Simulation summary

- MoReS2Te2 in Imm2, no. 44, (110) facet, 10.0 Å film: PBEsol electron affinity 4.6 eV
- caesium iodide in Fm-3m, no. 225, (001) facet, 3.8 Å film: HSE06 electron affinity 1.3 eV [experiment: CsI (Pm-3m): electron affinity = 0.1 eV]
- BaGeO3 in P212121, (001) surface, 12.8 Å film: LAK electron affinity 1.4 eV
- InGa2Al2As5 in I-4m2, no. 119, (100) facet, 8.1 Å film: PBEsol electron affinity 4.1 eV
- Sb2AsClBr2 in Pmn21, no. 31, nanosheet, 2 layers: PBE+D3(BJ) (remark: doubtful: the cells may differ in a second way, such as a distortion that only some of them made, so their differences needn't come from the stated change) electron affinity 4.4 eV
- AgTaS3 in Cmcm, no. 63, (110) facet, 13.2 Å film: rev-vdW-DF2 electron affinity 5.6 eV
- Sb2SeTe2 in Pm, no. 6, nanosheet, 2 layers: LDA (remark: doubtful) electron affinity 4.7 eV
- MoSSe in Pm, sheet, 2 layers: PBE+D3(BJ) (remark: doubtful) electron affinity 4.3 eV
- stannous sulfide in Pnma, no. 62, (010) facet, 6.0 Å film: HSE06 electron affinity 4.1 eV [experiment: SnS (Pnma): electron affinity = 3.65 eV (single crystal, 300 K, XPS and IPES)]
- 3R-moly disulfide, nanosheet, 4 layers: PBEsol (remark: doubtful) electron affinity 4.3 eV [experiment: MoS2 (P63/mmc): electron affinity = 4 eV]
- 3R-molybdenum(IV) selenide in R3m, no. 160, nanosheet, 3 layers: LDA (remark: doubtful) electron affinity 4.2 eV
- HfTiO4 in P2/c, (001) surface, 5.1 Å film: PBE electron affinity 3.3 eV
- HfZrSe4 in I-4m2, (100) surface, 5.3 Å film: PBE electron affinity 5.0 eV
- O3-NaCoO2 in R-3m, (11-20) surface, 5.8 Å film: PBE electron affinity 3.4 eV
- GaPO4 in I-4, (100) surface, 9.9 Å film: PW91 electron affinity 5.2 eV
- anhydrous lithium hydroxide in P4/nmm, no. 129, nanosheet, 2 layers: HSE06@PBE electron affinity 0.9 eV